With HSE06, we obtain for KAgV2O6 (space group C2/c) a computed min. direct gap of 3.35 eV.

Calculations on AsRaS<sub>3</sub> (space group R-3m) with HSE06 yield a computed min. direct gap of 2.45 eV and a computed E<sub>g</sub>^SOC of 2.25 eV.

Calculations on thallium tantalum selenide (Tl<sub>3</sub>TaSe<sub>4</sub>) (space group I-43m) with HSE06 yield a computed min. direct gap of 2.78 eV.

Calculations on sulvanite-type Cu<sub>3</sub>NbTe<sub>4</sub> with HSE06 yield a computed min. direct gap of 2.02 eV.

Calculations on sodium lithium copper selenide (Na<sub>2</sub>LiCu<sub>3</sub>Se<sub>3</sub>) (space group Imm2) with HSE06 yield a computed min. direct gap of 1.15 eV and a crystal density of 4.83 g/cm3.

With HSE06, we obtain for Ca3SnTe4 (space group I4/mmm) a computed min. direct gap of 1.17 eV.

With HSE06, we obtain for sodium magnesium tin sulfide (Na<sub>2</sub>MgSnS<sub>4</sub>) (space group I-42m) a computed min. direct gap of 2.95 eV.

Calculations on cesium copper mercury telluride (CsCuHgTe<sub>2</sub>) (space group I-4m2) with r2SCAN yield a computed min. direct gap of 0.53 eV.

With HSE06, we obtain for LiTaO2 (space group P63/mmc) a computed min. direct gap of 2.71 eV.

Calculations on potassium thallium oxide (KTlO<sub>2</sub>) (space group R-3m) with r²SCAN+rVV10 yield a computed min. direct gap of 1.44 eV.

With HSE06, we obtain for ThNCl (space group P4/nmm) a computed min. direct gap of 3.96 eV.

With HSE06, we obtain for potassium fluoride (KF<sub>3</sub>) (space group R-3m) a computed min. direct gap of 4.59 eV, a crystal density of 2.57 g/cm3 and a formation energy with respect to competing phases of 96 meV/atom.